DFT results

[RPBE] Mo (space group Im-3m), diffusion of the Pd_Mo-V_Mo complex, path: the lowest for long-range travel (remark: the same calculation in PBEsol missed its lab check): volume of migration, defined as +∂Em/∂p = 0.5 Å^3, lowest slope of migration energy vs. tensile biaxial strain in the (110) plane among hop orientations = -70 meV/%, highest slope of migration energy vs. tensile biaxial strain in the (110) plane among hop orientations = 53 meV/%, slope of the hopping barrier versus tensile strain for uniaxial loading along [100] = -4 meV/%
[PBEsol on HSE06 geometries] beta-Si3N4 (space group P63/m), As on the N site, charge -1, spin 1/2, on the N site with 3 Si at a mean 1.74 Å, about C1 symmetry, nucleus: Si with 3 N at 1.75 to 1.77 Å, 1 As at 2.25 Å and 1 Si at 2.44 Å, with the most spin (remark: this charge is never the stable one): local spin population from Voronoi analysis = 0.302 electrons
[LAK on r2SCAN geometries] amorphous Ga-Zn mixed oxide with a molar Ga-to-Zn ratio of 1:5, O vacancy (charge +1; the missing O was bonded to 1 Ga and 3 Zn; nearest metals Ga at 1.7 Å, Zn at 1.8 Å, Zn at 2.8 Å, Zn at 2.8 Å and Zn at 3.1 Å) (remark: not checked against measurements; a learned potential made the glass; this form is never the stable one in HSE06): standard deviation of the full EPR spectrum due to In, Ga and H hyperfine splittings = 56.5 mT, overall ESR hyperfine broadening from In, Ga and H nuclei (standard deviation σ, single dominant nucleus excluded) = 0.4 mT, normalized participation ratio of the spin density (~150-atom cell) = 0.056
[transition-state theory on HSE06-D3(BJ) on r2SCAN+rVV10 geometries] one Ar atom on free-standing graphene with a 21.8° tilt boundary of pentagons and heptagons (remark: not checked against measurements; bonds of the sheet break open; rough, by a factor of ten or more; no tunnelling): base-10 logarithm of the membrane-crossing rate per opening in s⁻¹ from the gas phase at 1 bar and 25 °C = -260.9, base-10 logarithm of the membrane-crossing rate per opening in s⁻¹ from the gas phase at 1 bar and 400 °C = -112.5
[harmonic transition-state theory on optB88-vdW//rev-vdW-DF2] surface reaction CHNH2_ads → NH2_ads + CH_ads over W(110) (remark: the same calculation in rev-vdW-DF2 missed its lab check on barriers): decadic logarithm of the forward rate coefficient in s⁻¹ at 200 °C = 9.2, decadic logarithm of the forward rate coefficient in s⁻¹ at 300 °C = 9.9, decadic logarithm of the forward rate coefficient in s⁻¹ at 400 °C = 10.5, log10 kb (s⁻¹ per site, unit coverages) at 300 °C = -4.5
[ωB97M(2)//PBE0-D3(BJ)] gas-phase reaction Co(acac)(CO)2 + H2 → CoH(CO)2 + Hacac, acac: acetylacetonato (remark: not checked against measurements; a ground state's spin is unsure): molar enthalpy of reaction, Δ_rH_m, at 298 K = 187.8 kJ/mol
[r2SCAN+rVV10] hydrogenated amorphous silicon carbonitride (SiCN:H) with 21% H (modelled as Si46N32C26H28), reaction Si-H + HF → Si-F + H2 of one molecule with one Si-H bond, at one 1.47 Å bond picked for a low transition state, with the attacked Si bonded to 1 H, 2 N and 1 C, and the leaving H to 1 Si (remark: the glass is a bond-switching model; this glass's gap and easiest reactions may be those of defects): ZPE correction to the energy of the unreacted molecule next to the bond (relative to the free gas and bare glass) = 0.07 eV, ΔZPE of reaction (free gas + empty glass → reacted glass + gas-phase by-product) = -0.15 eV
[r2SCAN+rVV10] BuNH2 adsorbed on bare θ-TaN(0001), ending in Ta, undissociated, 1.12 molecules/nm² (remark: this method missed its lab check; the surface is metastable, as it has a lower form): adsorption energy E_ads (negative = exothermic) = -1.77 eV
[HSE06] free-standing 2H-WSe2 monolayer with Pt at the Se site (remark: a charge is only barely stable): equilibrium charge state at midgap = 0.00 e, upper end of the range of stable charges = 0.00 e, lower end of the range of stable charges = -1 e
[ωB97X-D3(BJ)] gaseous GeI3⁻, singlet, anion of: triiodogermyl radical: Hirshfeld charge on Ge = 0.01 e, Hirshfeld charge on each I atom = -0.34 e
[r2SCAN-D4/SMD//B3LYP-D4] hydrolysis of Hf(OH)3–OHf(OH)3 (a cluster mimicking HfO2) at the Hf–O bond promoted by NH3(aq), 3 more waters included explicitly, 1 mol dm⁻³ etchant, proceeds by hydrolysis (remark: this method missed its lab check; the metal has fewer neighbors than in many solids, so may react far more easily than its film; the metal may hold too few waters; ωB97M-V's barriers on metals are below measured ones; forms with a further bridge, which can be much lower, were left out): ΔG‡(25 °C, largest rise from reactants or any earlier minimum) = 53.6 kJ/mol, log10 k (Eyring, per bond, k in s⁻¹, 25 °C, 1 M etchant) = 3.4
[PBEsol] Ta (space group Im-3m), mixed-character (71°) 1/2⟨111⟩ dislocation, 1/2⟨111⟩(110) slip system, dislocation line along ⟨111⟩, dipole array with a core–core distance of 23 Å (remark: not checked against measurements): dislocation core energy per unit length (core radius rc = b) = 0.361 eV/Å, line energy of the dislocation, sum of core energy and elastic strain energy = 1.114 eV/Å, Kb²/4π = 0.403 eV/Å, excess volume per unit length of dislocation line = 1.4 Å³/Å
[HSE06-D3(BJ)//r2SCAN+rVV10] a-Al2O3 with a surface OH coverage of 7.2 per nm², reaction C2H5O* + H2 → C2H6O + H* at a full inhibitor layer of iodoethane (bound by EtI + H* → C2H5* + HI; 4.5 per nm²), slab cell with a surface area of 1.11 nm² (remark: r2SCAN+rVV10 missed its lab check on layers' densities and losses; a lower path may exist; one patch of a glass that a learned potential made; the slab has a lower form): barrier height measured from the adsorbed state = 1.66 eV, ΔETS (vs. separated reactants) = 1.52 eV
[scalar-relativistic PBE0] isolated neutral Cl–Sb atom pair, lowest electronic state found, relative to the separated-atom limit (remark: not checked against measurements): interatomic potential at 0.6 Å = 931.5 eV, interatomic potential at 0.7 Å = 554.7 eV, interatomic potential at 0.8 Å = 340.2 eV, interatomic potential at 0.9 Å = 218.4 eV, interatomic potential at 1 Å = 145.3 eV, interatomic potential at 1.1 Å = 98.35 eV
[scalar-relativistic r2SCAN] isolated neutral Co–As atom pair, lowest state found, a positive value means As is the positive end of the dipole: dipole moment at a separation of 2 Å = -3.03 D
[ωB97X-D3(BJ)] gaseous CoOCl, name: chlorooxocobalt: harmonic frequency ω_1 (of 4 modes, lowest first) = 99 cm^-1, harmonic frequency ω_2 (of 4 modes, lowest first) = 99 cm^-1, harmonic frequency ω_3 (of 4 modes, lowest first) = 416 cm^-1, harmonic frequency ω_4 (of 4 modes, lowest first) = 890 cm^-1
[transition-state theory on ωB97M-V//PBE0-D3(BJ) with Lindemann falloff] the gas-phase reaction Al(N(CH3)2)2(MeCp) → AlH(N(CH3)2)(MeCp) + CH3NCH2 (remark: this method missed its lab check on main-group rates): log10 k (s⁻¹) at 300 °C in 100 Pa N2 = -3.4
[HSE06-D3(BJ)//r2SCAN+rVV10] α-cristobalite SiO2(101) at a single-silanol coverage of 4.9 groups/nm², etch step (*O)3Si(OH) + H2O(g) → (*O)2Si(OH)2 + *OH (H2O breaking the Si-O back bond, with a neighbouring group of the surface as the proton's relay), 1.63 nm² slab model (remark: not checked against measurements): pre-reaction adsorption energy (negative = favorable) = -0.72 eV, reaction energy from separated reactants to product = 0.61 eV, energy change on forming the product from the separated reactants at the most favourable site identified = -0.05 eV
[r2SCAN+rVV10//rev-vdW-DF2] H-transfer step from adsorbed C2H2 to the Ni(111) surface, C2H2* → CHC* + H* (remark: the same calculation in rev-vdW-DF2 missed its lab check): intrinsic activation energy of the surface step, from the adsorbed reactant = 1.13 eV, apparent activation barrier, referenced to the gas-phase reactant = -1.87 eV
[r2SCAN] amorphous 3:1:1 indium-gallium-zinc oxide, O atom (bonded to 2 In, 1 Ga and 1 Zn; 3.84 Å from the defect) at an O vacancy holding one H (charge +1; as H on metal; the missing O was bonded to 2 In and 1 Zn; nearest metals In at 1.9 Å, In at 2.2 Å, Zn at 3.0 Å, Ga at 3.2 Å and In at 3.7 Å) (remark: not checked against measurements; a learned potential made the glass; includes a lasting rearrangement of the glass; without the cell's charged background, about 0.2 eV higher per unit of positive charge; with the core hole its sign may differ): initial-state ΔBE(O 1s) vs. the O mean in the defect-free film = 0.53 eV, initial-state O 1s core-level shift (CLS) from the same atom's binding energy in the pristine structure = 0.23 eV
[PBEsol ΔSCF on HSE06 geometries] HfO2 on In2O3 (both amorphous), O atom (bonded to 3 In at 2.07 to 2.34 Å and 1 Hf at 2.23 Å; 0.9 Å into the amorphous In2O3 from the interface) in a stack (remark: atoms' shifts narrowly missed their lab check; one small model of the interface): core-level shift (CLS) of O 1s from its mean binding energy at interior sites of the amorphous In2O3 = 0.08 eV, initial-state ΔBE(O 1s) vs. mean line in the a-In2O3 interior = 0.04 eV, screening contribution to the O 1s binding energy shift relative to the average in the amorphous In2O3 interior = 0.04 eV
[HSE06] wurtzite GaN (space group P63mc), Zr migration by the interstitial mechanism, path: the lowest for long-range travel within one plane, charge +2 (remark: a rival form or path lies close; not checked against measurements): volume of migration, defined as +∂Em/∂p = -0.4 Å^3, slope of migration energy vs. tensile biaxial strain in the (001) plane = 89 meV/%, min. dE_m/dε over orientations (uniaxial stress ∥ [100], tensile ε > 0) = 13 meV/%, largest (most positive) strain coefficient of the migration energy among orientations, under uniaxial tension along [100] = 64 meV/%
[rev-vdW-DF2 with HSE06 band edges] cubic diamond (C), Ce on a lattice site, Δμi = 0 for all elements, relative to the elemental phases (remark: not converged with the cell's size; not checked against measurements): E_form (EF at midgap) = 17.35 eV, thermodynamically stable charge state at EF = E_VBM + Eg/2 = 0.00 e
[rev-vdW-DF2] Al(CH3CH(CH2)CH3)(N(CH3)2) adsorbed on Al/Sc-terminated Al3Sc(111): length of the C–N bond in the adsorbed state = 1.48 Å
[PBEsol] monoclinic (P21/c) HfO2 with Si on 12.5% of the cation sites, stress-free, one quasi-random Hf28Si4O64 cell (remark: not checked against measurements; the monoclinic phase is strongly distorted): smallest pseudocubic lattice constant = 5.062 Å, length of the middle pseudocubic axis = 5.063 Å, longest pseudocubic lattice parameter = 5.306 Å
[LDA on r2SCAN+rVV10 geometries] Pca2_1 ZrO2 (110) slab in vacuum (8 cation layers), polar axis: c, adsorbed H2O: 5 per face, cell area: 37 Å² (remark: not checked against measurements): E − E_ref (ref.: bulk monoclinic P21/c with isolated H2O at 0 K) = -419.3 meV per cation, energy of the uncleaved crystal above the bulk monoclinic phase (space group P21/c) = 40.1 meV per cation
[LAK on r2SCAN geometries] InGaZnO4 (amorphous, low density, 5.24 g/cm³), O atom (bonded to 2 In, 1 Ga and 1 Zn; 3.42 Å from the defect) at interstitial H (charge +1; as a hydroxyl; nearest metals In at 2.6 Å, In at 2.7 Å, Ga at 3.0 Å, Ga at 3.1 Å and Zn at 3.1 Å) (remark: such values missed their lab check; a learned potential made the glass): ¹⁷O NMR quadrupolar coupling parameter C_Q = -2.37 MHz
[RPBE on rescaled r2SCAN geometries] Al (space group Fm-3m), (111) cleavage through a layer of substitutional Ca on Al sites, 3.63 Ca atoms/nm² (1 per 4 primitive surface cells), charge-neutral supercell, cleaved between atomic layers 2.30 Å apart (remark: not checked against measurements): change in unrelaxed cleavage energy per Ca atom with respect to the pristine crystal = -0.34 eV, maximum traction under rigid separation (estimated at the r2SCAN peak-traction opening) = 9.48 GPa, relative change in cohesive strength vs. the pure crystal (estimated at the r2SCAN peak-stress separation) = -12.3 %
[r2SCAN on HSE06 geometries] wurtzite ZnO (space group P63mc), Co on the Zn site, charge +1, spin 2, about Cs symmetry, nucleus: O with 4 Zn at 1.95 to 1.98 Å, 4.96 Å from the atom with the most spin, mean of 6 alike: ¹⁷O quadrupolar coupling constant CQ = -0.35 MHz, local spin population from Voronoi analysis = 0.005 electrons
[ωB97M(2)//PBE0-D3(BJ)] gas-phase reaction In(NMe2)3 → InH(NMe2)2 + MeN=CH2 (remark: not checked against measurements): molar enthalpy of reaction, Δ_rH_m, at 298 K = 81.6 kJ/mol
[HSE06 (relaxed in HSE06)] F at an interstitial site in amorphous In-Zn oxide (In:Zn = 1:1 at. ratio), fluoride site in the -1 state, F–cation distances 2.02 Å (In) and 2.05 Å (Zn), EF at the CB edge, ref. ½F2 (remark: a learned potential made the glass; not checked against measurements; one site in one model): defect formation energy, q = -1 = -2.32 eV
[ωB97X-D3(BJ)] gaseous WH(CH3)(CO)5: electric dipole moment = 0.37 D